An ordered monolayer of the phosphonic acid C10H6F17O3P (R-PO(OH)2 → RPO3H* + H*, R = 1H,1H,2H,2H-perfluorodecyl, H* on a surface anion) on bare rutile TiO2(110) (molecules packed at 3.49 per nm², 2 to a cell) was studied in r2SCAN+rVV10 on rev-vdW-DF2 geometries (remark: not checked against measurements; sensitive to the slab's thickness), where its grafting energy per molecule from the vapour onto the ungrafted surface (favourable when negative) equals -3.13 eV.

Within rev-vdW-DF2, Al(Me-amd)Cl2 adsorbed on Al/Cu-terminated θ-CuAl2(101) (Me-amd: N,N'-dimethylacetamidinate) (remark: some starts fell apart, so it may be short-lived) is found to have a minimum adsorbate–surface Al–Cu distance of 2.36 Å, a nearest-neighbor distance from adsorbate Al to surface Al of 3.05 Å, a minimum adsorbate–surface N–Al distance of 1.94 Å, a minimum adsorbate–surface Cl–Al distance of 2.48 Å, a d_max(C-N) within the adsorbate of 1.48 Å and a carbon–carbon bond length in the adsorbate of 1.50 Å.

Within transition-state theory on RPBE//r2SCAN+rVV10, the reaction H2O(g) + C2H5* → OH* + C2H6(g) (exchange with a surface group; the molecule's H atom bonds to the surface group's C atom, and the rest of the molecule stays on the surface) at a surface Ga atom on otherwise H-covered GaN(0001) (H on three top atoms in four, a neighbouring Ga bears H, 1.05 nm² cell) (remark: not checked against measurements) is found to have a log10 of the rate in s⁻¹ per unoccupied site for gas-phase reactant at 1 Torr crossing the barrier at 700 °C of 1.7, a log10 of the rate in s⁻¹ per unoccupied site for gas-phase reactant at 1 Torr crossing the barrier at 900 °C of 1.9, a log10 of the rate in s⁻¹ per unoccupied site for gas-phase reactant at 1 Torr crossing the barrier at 1100 °C of 2.0, a log10(k/s⁻¹) from the adsorbed state at 700 °C of 8.8, a log10(k/s⁻¹) from the adsorbed state at 900 °C of 9.5 and a log10(k/s⁻¹) from the adsorbed state at 1100 °C of 9.9.

The etch reaction BaF2(s) + H(Me2amd)(g) → BaF(Me2amd)(g) + HF(g) (Me2amd = N,N'-dimethylacetamidinate) of bulk BaF2 (Fm-3m) was studied in rev-vdW-DF2//r2SCAN+rVV10 (remark: only r2SCAN+rVV10 has a lab check's verdict), where its overall reaction energy per removed atom equals 4.33 eV.

Within HSE06 hybrid DFT, an Y_Ge center in hexagonal germanium oxide (charge +1, spin 1, about C1 symmetry, nucleus: Ge with 4 O at 1.72 to 1.81 Å, 4.04 Å from the atom with the most spin) (remark: a lower, rearranged state exists; the ground state is unsure; the isotropic part lacks core polarization) is found to have a smallest-magnitude principal value of the ⁷³Ge hyperfine tensor of 8.95 MHz, a ⁷³Ge principal hyperfine coupling constant of intermediate magnitude of 9.11 MHz and a germanium-73 hyperfine interaction along the principal axis of strongest coupling of 9.70 MHz.

Ga–Sb bond cleavage in Ga(OH)2(H2O)-SbH2 (a cluster model of GaSb) by HBr in aqueous solution (3 extra explicit H2O, [preassociated etchant] = 1 M, via initial coordination of the entering group to the metal) was studied in ωB97M-V/C-PCM//B3LYP-D4 (remark: this method missed its lab check; includes the metal's uptake of water; the metal may hold too few waters), where its G_rel of the product complex (25 °C, reference: infinitely separated reactants) equals -18.2 kJ/mol.

IrF4(a) → IrF3(a) + F(a) on the Ir(100) facet was studied in rev-vdW-DF2 (remark: this method missed its lab check), where its forward barrier Ea,fwd, referenced to the adsorbed reactant equals 0.26 eV.

the surface reaction Ru(dmbd)(CO)3* -> Ru(CO)3* + dmbd* over the (0001) facet of Ru precovered with 7.5 CO per nm² (1.59 nm² cell, dmbd: 2,3-dimethylbutadiene) was studied in rev-vdW-DF2 (remark: this method missed its lab check on clean surfaces' barriers; DFT didn't follow the whole path; an earlier saddle may be higher), where its forward barrier Ea,fwd, referenced to the adsorbed reactant equals 2.24 eV and its apparent activation energy relative to the gas-phase reactant equals -1.07 eV.

Within transition-state theory with Eckart tunneling on PW6B95-D3(BJ)//ωB97X-D3(BJ), the gas-phase formation of MoO2(CH3)Br and Ga(CH3)2Br from MoO2Br2 and Ga(CH3)3 via ligand exchange (remark: not checked against measurements; overstated, as the saddle lies below the reactants) is found to have a log10 k at 100 °C (high-pressure limit, k in cm³ molecule⁻¹ s⁻¹) of -15.6, a log10 k at 200 °C (high-pressure limit, k in cm³ molecule⁻¹ s⁻¹) of -15.5, a log10 k at 300 °C (high-pressure limit, k in cm³ molecule⁻¹ s⁻¹) of -15.5 and a log10 k at 400 °C (high-pressure limit, k in cm³ molecule⁻¹ s⁻¹) of -15.4.

The reaction C=C + NH3 → C(NH2)-CH of one molecule with one C=C bond in amorphous carbon hydrogenated to 36 at.% H (model composition C96H54) (at one 1.36 Å bond picked for a low transition state, with the attacked C bonded to 3 C, and the double bond's other C to 3 C at angles of 117° and 124° to the bond) was studied in r2SCAN on r2SCAN+rVV10 geometries (remark: barely checked against measurements; the glass is a bond-switching model; probably about 0.2 eV too low, to judge by coupled cluster on molecules), where its energy of the transition state with respect to the separated reactants (free molecule and glass) equals 2.02 eV and its Ea (from the molecule's lowest state next to the bond) equals 1.13 eV.

An O atom (bonded to 4 In; 3.29 Å from the defect) at an O vacancy with one H 2.8 Å away (charge -1; as H on metal; the missing O was bonded to 4 In; the metals nearest to the vacant site are In at 1.8 Å, In at 2.1 Å, In at 2.1 Å, In at 2.6 Å and In at 3.7 Å) in In2O3 with an amorphous structure was studied in HSE06 on r2SCAN geometries (remark: such values missed their lab check; a learned potential made the glass; it may ionize in a larger cell; metals trap two of the electrons, and in HSE06 such forms are almost never as stable as charge +1; the sign means little, as η is near 1), where its electric quadrupole coupling constant C_Q of the O-17 nucleus equals 2.69 MHz.

one F atom replacing one O atom in a-InGaZnO4 cooled at a rate of 270 K ps⁻¹ (mean over sites, EF = Ec, versus ½F2 and ½O2) was studied in DD-PBE0 (remark: a learned potential made the glass; not checked against measurements), where its defect formation energy, q = +1 equals -0.40 eV.

Within DD-PBE0 on HSE06 geometries, C on O's site next to Ta on Hf's site in monoclinic HfO2 (P21/c) (charge -2, spin 1/2, on the O site with 4 Hf at a mean 2.20 Å, about C1 symmetry) is found to have a summed spin population Σρ(C) of 0.01 electrons, a summed spin population Σρ(Hf) of 0.15 electrons, a summed spin population Σρ(O) of 0.24 electrons and a summed spin population Σρ(Ta) of 0.60 electrons.

an extra K atom in amorphous HfAl2O5 (charge +1, Fermi level at mid-gap, mean over cells' lowest sites) was studied in DD-PBE0 on r2SCAN geometries (remark: not checked against measurements; a learned potential made the glass; the glass settled further in some cells), where its E_sol vs. isolated K atom equals -2.25 eV.

Within ωB97M-V/SMD//B3LYP-D4, NH3-promoted hydrolytic Si-H bond rupture in the Si(GeH3)3-H cluster of SiGe in water (extra explicit waters: 3, etchant: 1 M, mechanism: associative) (remark: this method missed its lab check) is found to have an Eel(reactant complex) − Eel(separated reactants) of -30.3 kJ/mol, an electronic energy of the first saddle point (Si–O bond making with H transfer) relative to the separated-reactant asymptote of 24.6 kJ/mol, an electronic energy of the adduct intermediate relative to the separated reactants of 6.4 kJ/mol, a TS2 electronic energy referenced to the free reactants (Si-H bond-breaking and H-transfer step) of 56.9 kJ/mol and an E_elec(PC) rel. to isolated reactants of -56.0 kJ/mol.

Within r2SCAN molecular dynamics, the recoil ejection of Mg from the surface of initially bare MgO(100), with O replaced by 2 Cl at 0.7 per nm² (kick along the outward normal to Mg, 4 Mg-O and 1 Mg-Cl bonds to the surface, 2.45 Å below the highest atom, 1.41 nm² cell at 0 K, one trajectory at 12.66 eV recoil) is found to have a height gained by the magnesium atom after 52.71 fs of 3.54 Å, a height gained by the magnesium atom after 67.03 fs of 4.07 Å and a height gained by the magnesium atom after 80.79 fs of 4.51 Å.